Simulation summary

With GGA-PBEsol, we obtain for Ba2Au6AlTl5 [Pm] a density of states within about 0.4 eV of the Fermi level of 0.386 states/eV per atom.